Simulation summary

Pd, (110) face, film thickness 12.3 Å; EAM (force field); surface energy 1.48 J/m2; vs experiment: Pd (fcc, Fm-3m): mean surface energy = 2.1 J/m²
Ga5P2As3 (space group R3m, no. 160), (11-20) face, film thickness 4.0 Å; DFT (PBE); surface energy 0.47 J/m2
Co2ZrSi2 (space group I4/mmm), (100) surface, 7.4 Å film; DFT (PBEsol); surface energy 2.89 J/m2
Ga3PAs2 (space group Imm2, no. 44), (010) face, film thickness 17.8 Å; SCAN (remark: doubtful: it includes the strain energy of another functional's geometry); surface energy 0.73 J/m2